Within BEEF-vdW, monoclinic NiSc₂S₄ in C2/m (remark: not the ground state) is found to have a formation energy per atom of -1.39 eV per atom.

Within GGA-PBEsol, rhombohedral Ni3Se2 in R32 is found to have a formation energy per atom of -0.30 eV per atom. When it is measured, the formation enthalpy is -179.5 kJ/mol, or -0.3721 eV/atom (298.15 K, direct reaction calorimetry).

Within r2SCAN+SOC, trigonal Nb₄CN₃ in P3̄m1 is found to have a formation energy per atom of -1.15 eV per atom.

Nb6Ga2C in P4/mmm was studied in DFT-LDA (remark: doubtful: it includes the strain energy of another functional's geometry), where its formation energy per atom equals -0.24 eV per atom.

trigonal NaPbIrH₆ in P3m1 was studied in RPA@r2SCAN, where its formation energy per atom equals -0.07 eV per atom.

Within rMS-RPBEl, Ta2NbRu in Fm-3m is found to have a formation energy per atom of -0.28 eV per atom.

monoclinic BaSrLa₂F₁₀ in C2 was studied in BEEF-vdW, where its formation energy per atom equals -4.20 eV per atom.

Y4SbAs3 in Pm-3m was studied in vdW-DF-C09, where its formation energy per atom equals -1.53 eV per atom.